First-principles data

Compound	Case	Method	Remark	Result
bare TiN(100) surface	reaction SiMe2(nOct)(NMe2) → C12H28NSi* + H* (by C-H scission, on the surface's metal atoms; SiMe2(nOct)(NMe2) = (dimethylamino)dimethyl(octyl)silane), 1.78 nm² of surface per supercell	optB88-vdW//r²SCAN+rVV10	not checked against measurements	ΔE<sub>r</sub> for forming the adsorbed products from the non-interacting reactants -1.08 eV
native cobalt oxide, modelled as wurtzite CoO(0001) with 5.7 bridging OH/nm²	full inhibitor layer of trimethoxy(propyl)silane (bound by Si(nPr)(OMe)3 + H* → SiC5H13O2* + CH4O), grafting density 2.8 molecules/nm², 1.40 nm² simulation cell	r²SCAN+rVV10	the layer with a gap isn't in its best packing	largest pinhole diameter after desorption of the least strongly bound molecule 3.7 Å
SiOCH model surface of methylated a-SiO<sub>2</sub> (2.8 Si-CH<sub>3</sub>/nm², 1.4 OH/nm²)	reaction O-H* + Mn(iPr-amd)2 → O-Mn(iPr-amd)* + HiPr-amd (Mn(iPr-amd)2 = bis(N,N'-diisopropylacetamidinato)manganese) at a full inhibitor layer of (dimethylamino)trimethylsilane (bound by SiMe3(NMe2) + H* → SiC3H9* + C2H7N; 0.7 per nm²), A = 1.45 nm², P = 10 Pa	transition-state theory on HSE06-D3(BJ)//r²SCAN+rVV10	not checked against measurements; from a constrained structure, not a true saddle; one patch of a glass that a learned potential made; the slab may have a lower form; with estimated vibrations	activation energy for reaction out of the adsorbed state from the Arrhenius equation at 250 °C 0.29 eV; log10 of the surface reaction rate constant relative to the adsorbed state, k in s⁻¹, T = 250 °C 6.5; log k<sub>b</sub> (base 10, backward reaction, s⁻¹) at 250 °C 3.0; log10 of the forward turnover frequency in s⁻¹ at 250 °C, neglecting the reverse reaction 0.3
clean W(110)	reaction [C6H5O]* + HfCl4 → Cl* + [C6H5O]HfCl3* at a full inhibitor layer of phenol (bound by phenol → C6H5O* + ½ H2; 2.7 per nm²), A = 1.48 nm², P = 10 Pa	transition-state theory on optB88-vdW//r²SCAN+rVV10	not checked against measurements; from a constrained structure, not a true saddle; the product can fall back, so it assumes a further step that takes 1 s; the top may be a constrained point on the way into the layer; with estimated vibrations	log10 of the net rate per site in s⁻¹ at 150 °C, for this reaction in the absence of competing ones 2.2; log10 of the net rate per site in s⁻¹ at 250 °C, for this reaction in the absence of competing ones -0.9; log10 of the net rate per site in s⁻¹ at 350 °C, for this reaction in the absence of competing ones -3.0
aminated (001) surface of monoclinic HfO<sub>2</sub> with bridging NH<sub>2</sub> and OH densities of 3.8 and 3.8 nm⁻², respectively	reaction N-H* + Ru(tmm)(CO)3 → N-Ru(CO)3(tmm·H)* (Ru(tmm)(CO)3 = tricarbonyl(trimethylenemethane)ruthenium), 1.06 nm² of surface per supercell	HSE06-D3(BJ)//r²SCAN+rVV10	not checked against measurements; the slab has a lower form	ΔE<sub>r</sub> for forming the adsorbed products from the non-interacting reactants 0.08 eV
clean Mo(110)	reaction AlCl3 → AlCl* + Cl* + Cl* at a full inhibitor layer of (dimethylamino)trimethylsilane (bound by SiMe3(NMe2) → SiC5H14N* + ½ H2; 2.0 per nm²), 1.54 nm² of surface per supercell	optB88-vdW//r²SCAN+rVV10	not checked against measurements; the inhibitors move aside, over an unknown barrier	ΔE<sub>r</sub> for forming the adsorbed products from the non-interacting reactants -2.42 eV
disordered RuO2 layer on Ru(0001), with 3.8 OH per nm² (a model of ruthenium's native oxide)	reaction [C4H12NSi]* + Ru(EtCp)2 → EtCp* + [C4H12NSi]Ru(EtCp)* (Ru(EtCp)2 = bis(ethylcyclopentadienyl)ruthenium) at a full inhibitor layer of bis(dimethylamino)dimethylsilane (bound by SiMe2(NMe2)2 + H* → SiC4H12N* + C2H7N; 1.9 per nm²), less one molecule per cell,, 1.57 nm² cell	r²SCAN+rVV10	not checked against measurements; a structure isn't fully relaxed; from a constrained structure, not a true saddle; one patch of a glass that a learned potential made	saddle-point energy relative to the isolated reactants 4.23 eV
OH-terminated wurtzite ZnO(0001) with a bridging hydroxyl density of 5.6 nm⁻²	tetrakis(dimethylamido)hafnium adsorbed on a full inhibitor layer of butanethiol (bound by BuSH + OH* → C4H9S* + H2O; 5.5 per nm²), A = 1.44 nm², P = 10 Pa	transition-state theory on HSE06-D3(BJ)//r²SCAN+rVV10	not checked against measurements; the polar slab has an unscreened field; with estimated vibrations	common logarithm of the fraction of sites occupied by the intact molecule at equilibrium at 250 °C, disregarding reactions -10.7
OH-terminated hexagonal La<sub>2</sub>O<sub>3</sub>(0001) at a coverage of 10.0 OH nm⁻²	MoO2Cl2 adsorbed on a full inhibitor layer of aniline (bound by aniline + OH* → C6H6N* + H2O; 3.3 per nm²), 1.20 nm² of surface per supercell	transition-state theory on r²SCAN+rVV10	not checked against measurements; the slab has a lower form; the surface has many forms, and lower ones may exist; with estimated vibrations	molecular desorption activation energy from the local Arrhenius slope at 400 °C 0.66 eV; lg(A/s⁻¹) for desorption of the undissociated molecule, T = 400 °C 16.4; log10 of the molecular desorption rate constant in s⁻¹ at 250 °C 10.0; log10 of the molecular desorption rate constant in s⁻¹ at 400 °C 11.5; log10 of the molecular desorption rate constant in s⁻¹ at 550 °C 12.4
β-Si3N4(0001) with 6.0 OH and 6.0 NH per nm², carrying the product of Ru(chd)(CO)3 → Ru(chd)(CO)2* + CO	reaction Ru(chd)(CO)2* + H2 → RuH(CO)2(chd·H)* (and then RuC8H10O2 leaves to the gas), A = 1.50 nm², P = 10 Pa	transition-state theory on r²SCAN+rVV10	not checked against measurements; a higher saddle may lie on the way; a lower path may exist; an unconfirmed saddle; the adsorbed and transition states count from slightly different forms of the surface; the reference surface relaxed to a lower form; the saddle may be that of another motion; the slab has a lower form; with estimated vibrations	lg(A/s⁻¹) for the forward reaction of the adsorbed reactant, T = 250 °C 11.0; log10 of the surface reaction rate constant relative to the adsorbed state, k in s⁻¹, T = 250 °C 1.3
clean Ru(0001) versus clean amorphous Al<sub>2</sub>O<sub>3</sub>	initial uptake of (1-ethyl-1,4-cyclohexadiene)(ethylbenzene)ruthenium with no inhibitor, under 10 Pa of precursor	transition-state theory on r²SCAN+rVV10 (no better than guessing on published processes)	this method missed its lab check on sticking probabilities; first steps on ideal surfaces, not a film's selectivity; one patch of a glass that a learned potential made; this approach missed its lab check on selectivity; uptake on Ru(0001) may be too high; uptake on bare Al2O3 is rough	log10(r(Ru(0001))/r(bare Al<sub>2</sub>O<sub>3</sub>)) at 150 °C 0.0; log10(r(Ru(0001))/r(bare Al<sub>2</sub>O<sub>3</sub>)) at 350 °C 5.2
Cu(100) carrying one Cl per two surface atoms in fourfold hollows, c(2×2) ordered	MoO2Cl2 adsorbed, A = 1.01 nm², P = 10 Pa	transition-state theory on r²SCAN+rVV10	not checked against measurements	common logarithm of the fraction of sites occupied by the intact molecule at equilibrium at 250 °C, disregarding reactions -9.1
clean Co(0001)	reaction Ru(acac)2(CO)2 → C12H13O6Ru* + H* (by C-H scission; Ru(acac)2(CO)2 = bis(acetylacetonato)dicarbonylruthenium), 1.47 nm² of surface per supercell	r²SCAN+rVV10	this method missed its lab check on barriers; a higher saddle may lie on the way; an unconfirmed saddle; crowded by its periodic images; the adsorbed molecule has a nearly broken bond	activation energy E<sub>a</sub> referenced to the adsorbed state 0.30 eV
bare TiC(100) surface	reaction Hf(NEtMe)4 → C12H31HfN4* + H* (by C-H scission; Hf(NEtMe)4 = tetrakis(ethylmethylamido)hafnium), A = 1.21 nm², P = 10 Pa	transition-state theory on optB88-vdW//r²SCAN+rVV10	r2SCAN+rVV10 missed its lab check on sticking probabilities; crowded by its periodic images; the product can fall back, so it assumes a further step that takes 1 s	log10 of the net rate per site in s⁻¹ at 150 °C, for this reaction in the absence of competing ones -2.3; log10 of the net rate per site in s⁻¹ at 250 °C, for this reaction in the absence of competing ones -1.5; log10 of the net rate per site in s⁻¹ at 350 °C, for this reaction in the absence of competing ones -3.1; log10 of the net rate per site in s⁻¹ at 450 °C, for this reaction in the absence of competing ones -5.3
amorphous WO3 with 4.1 OH per nm² (a model of tungsten's native oxide), carrying the product of MoO2(acac)2 → MoO2(acac)* + acac*	reaction MoO2(acac)* + H2 → MoHO2* + Hacac, 1.46 nm² cell	rev-vdW-DF2//r²SCAN+rVV10	not checked against measurements; one patch of a glass that a learned potential made; the precursor's own reaction is doubtful	activation energy E<sub>a</sub> referenced to the adsorbed state 1.11 eV; saddle-point energy relative to the isolated reactants 1.03 eV; ΔE<sub>r</sub> for forming the adsorbed products from the non-interacting reactants 0.90 eV
bare amorphous Al2O3	tricarbonyl(trimethylenemethane)ruthenium adsorbed, 1.11 nm² cell	rev-vdW-DF2//r²SCAN+rVV10	this method missed its lab check on desorption; one patch of a glass that a learned potential made; the adsorbed molecule has a nearly broken bond	adsorption energy for molecular (undissociated) adsorption, negative if favourable -1.17 eV